| Crystal | System | Method | Remark | C_Q(¹⁷O) [MHz] |
|---|---|---|---|---|
| glassy InGaZnO4 | O atom (bonded to 2 In and 1 Ga; 2.98 Å from the defect) at an O vacancy holding one H (charge -1; as H on metal; the missing O was bonded to 1 In, 1 Ga and 1 Zn; nearest metals In at 1.5 Å, Ga at 1.6 Å, Ga at 2.6 Å, Ga at 3.5 Å and Ga at 3.6 Å) | HSE06 on r2SCAN geometries | such values missed their lab check; a learned potential made the glass; the structure isn't a minimum in HSE06; metals trap two of the electrons, and in HSE06 such forms are almost never as stable as charge +1 | 5.93 |